Calculated properties

| compound | symmetry | case | functional | relative volume change [%] |
|---|---|---|---|---|
| zinc silicon nitride | R3m | at a pressure of 5 GPa | r²SCAN+D3(BJ) | -2.368 |
| Ga5N3As2 | R3m | at 7.5 GPa | r2SCAN | -5.686 |